With r²SCAN-D4//ωB97X-D3(BJ), we obtain for the oxidative addition of Si2H6 at the Ir centre of Ir(Me-amd)(CO) in the gas phase to yield Ir(Me-amd)(SiH3)2(CO) (Me-amd: N,N'-dimethylacetamidinate) (remark: the same calculation in ωB97M-V missed its lab check on transition metals' reaction enthalpies) a 298 K reaction enthalpy of -291.4 kJ/mol.
With PBEsol on r²SCAN geometries, we obtain for Ca on Mo's site in Mo2C (space group Pbcn) (rich limits set by the pure elements or spontaneous vacancies, ignoring other compounds) (remark: not checked against measurements) a Ca impurity formation energy in the Mo-rich limit, referenced to bulk Ca of 1.84 eV and a Ca impurity formation energy in the C-rich limit, referenced to bulk Ca of 1.53 eV.